According to LAK on r2SCAN geometries, an O atom (bonded to 1 In, 1 Ga and 2 Zn; 2.50 Å from the defect) at an O vacancy holding one H (charge -1; as H on metal; the missing O was bonded to 2 Ga and 1 Zn; nearest metals Zn at 1.4 Å, Ga at 1.4 Å, Ga at 2.0 Å, Zn at 3.4 Å and Zn at 3.7 Å) in non-crystalline InGaZnO4 formed by cooling at 3 kelvin per picosecond (remark: such values missed their lab check; a learned potential made the glass; it may ionize in a larger cell; metals trap two of the electrons, and in HSE06 such forms are almost never as stable as charge +1) has a ¹⁷O NMR quadrupolar coupling parameter C_Q of 1.82 MHz.